Calculated properties

When tetragonal SrCa2YPt (P4/mmm, #123) is calculated with HISS, the density of states N(E) averaged over approximately EF ± 0.4 eV is 0.662 states/eV per atom.
When phosphorus at the silicon position (site 7 of 7) in monoclinic carborundum (SiC) (Cm, #8) (dopant: P, 14.3%) is calculated with r²SCAN, the cell parameter a is 24.14 Å, the cell parameter along the b axis is 2.962 Å, the unit-cell edge length c is 4.227 Å, the ⟨d⟩ from the doped site to its 4 NNs is 1.786 Å and the relative change in volume per atom is 0.729 %.
When CrCoNiPt (Pmmm) is calculated with GGA-PBEsol (remark: doubtful), the theoretical density is 12.70 g/cc, the average nearest-neighbor distance ⟨dNN⟩ is 2.551 Å, the mean bond length at the Pt site for 12-fold coordination is 2.564 Å and the mean bond length at the Ni site for 12-fold coordination is 2.564 Å.
We ran rMS-RPBEl on a neutral Nb-on-Ta antisite in TaNbPd (P4/nmm) (24-atom cell) and found that its density of states N(E) averaged over approximately EF ± 0.4 eV is 0.770 states/eV per atom.
We ran HSE on the (110) surface of tetragonal HfZr2Ti2N5 (I4mm, #107) (film thickness 6.6 Å) (remark: doubtful: it includes the strain energy of another functional's geometry) and found that its surface energy γ is 1.4 J m⁻².
We ran r²SCAN on bromine at the sulfur position (site 2 of 3) in triclinic AlPS3Se (P1, #1) (site fraction 1/18) and found that its total spin moment ms of the cell is 1 μB and its largest local magnetic moment (spin contribution) is 0.253 μB.
When Ge substituting for Cu in CaCuO2 (P4/mmm) (1 in 8) is calculated with HSE (remark: doubtful), the ΔE_sub is -1.6 eV.
When hexagonal YZn2Ga (P63/mmc, #194) is calculated with PET-OMat-S (machine-learned potential), the formation energy per atom is -0.4 eV per atom.
We ran PBEsol+D3(BJ) on the (010) surface of orthorhombic zinc telluride (ZnTe) (Pmmn, #59) (film thickness 6.6 Å) and found that its E_vac − E_CBM is 3.7 eV. When ZnTe (cubic, F-43m) is measured, the electron affinity is 3.53 eV (298 K).
We ran HSE on nickel at the silver position in cubic NaAg3S2 (Fd-3m, #227) (site fraction 1/12) and found that its calculated largest gap near EF is 1.731 eV, its calculated energy separation between the highest filled and lowest empty states is 1.731 eV, its total spin moment ms of the cell is 1 μB and its largest local magnetic moment (spin contribution) is 0.975 μB.
When Rb2HgGeSe4 (I-42m) is calculated with r²SCAN, the cell parameter a is 8.307 Å, the unit-cell edge length c is 6.992 Å, the theoretical density is 5.231 g/cc, the average nearest-neighbor distance ⟨dNN⟩ is 2.700 Å and the minimum distance between any two atoms is 2.387 Å.
When the (010) surface of monoclinic cadmium metastannate (CdSnO3) (P21/m, #11) (film thickness 11.4 Å) is calculated with SG4, the E_vac − E_CBM is 4.8 eV.
When antimony at the tin position in cubic Pd7Sn (Fm-3m, #225) (site fraction 1/4) is calculated with PET-OMat-S (machine-learned potential), the ΔE_sub is 0.2 eV.
When germanium at the silicon position (next to 5 Si, 4 V and 1 W) in tetragonal TaV2W2Si10 (I4/mmm, #139) (dopant: Ge, 5%) is calculated with r²SCAN, the cell parameter a is 3.193 Å, the unit-cell edge length c is 39.39 Å, the ⟨d⟩ from the doped site to its 10 NNs is 2.609 Å and the relative change in volume per atom is 0.663 %.
We ran HISS on the (100) surface of monoclinic Pb3SSeTe (C2/m, #12) (film thickness 19.5 Å) and found that its E_vac − E_CBM is 3.9 eV.
When the (110) surface of tetragonal Zr4NbPd3 (P4/mmm, #123) (film thickness 9.6 Å) is calculated with HSEsol, the work function Φ is 4.0 eV.
We ran HSEsol on the (010) surface of orthorhombic CuBiS2 (Fdd2, #43) (film thickness 9.7 Å) (remark: doubtful: the cells may differ in a second way, such as a distortion that only some of them made, so their differences needn't come from the stated change) and found that its calculated E_gap is 1.7 eV. In the lab, bulk CuBiS2 (Pnma) shows a band gap of 1.65 eV (approximate value).
We ran GGA-PBEsol on the (110) surface of tetragonal RbCuC2 (P4/mmm, #123) (film thickness 6.3 Å) and found that its E_vac − E_CBM is 2.6 eV.
When the (100) surface of orthorhombic Mg3ZnO4 (Imm2, #44) (film thickness 5.2 Å) is calculated with r2SCAN+D3(BJ), the surface energy γ is 1.5 J m⁻².
We ran vdW-DF-C09 on a slab model of the (001) surface of Fe2Ir5Ni2 (slab thickness of about 11 Å, indexed in the ordered cell, Fe atoms nearest the surface replaced with Ru) and found that its net spin moment is 0.2 μB per atom.
We ran PET-MAD-S 1.6 (machine-learned potential) on Fr2Pd3Te4 (Fmmm) and found that its lowest ω_opt(Γ) (< 0 if imaginary) is 33.92 cm^-1.
We ran r2SCAN+rVV10 on nickel at the platinum position (site 2 of 3) in monoclinic Ti4CoPt3Si4 (Pm, #6) (site fraction 1/6) and found that its density of states N(E) averaged over approximately EF ± 0.4 eV is 0.532 states/eV per atom.
We ran LAK on iodine at the chlorine position (3-fold site) in monoclinic CsBeCl3 (C2/m, #12) (site fraction 1/18) (remark: doubtful: it includes the strain energy of another functional's geometry) and found that its ΔE_sub is 1.5 eV.
When a neutral arsenic vacancy defect (4-fold site) in trigonal Ca3Cu2Mn2As4 (P-3m1, #164) (33-site supercell) is calculated with GGA-PBEsol, the density of states N(E) averaged over approximately EF ± 0.4 eV is 0.404 states/eV per atom, the total spin moment ms of the cell is 0.069 μB and the largest local magnetic moment (spin contribution) is 3.664 μB.